{"compound": "monoclinic hafnium oxide", "space_group": "P21/c, #14", "system": "tin dopant on a hafnium site paired with a tantalum dopant on a hafnium site, spin-polarized, total moment 0 μB at charge state -1 and 1 μB at charge state -2, not the lowest-energy structure but a metastable one at charge state -1", "method": "DD-r²SCAN", "ΔQ (-1/-2) [amu^½ Å]": 1.72, "maximum ionic displacement between the -1 and -2 charge states [Å]": 0.12}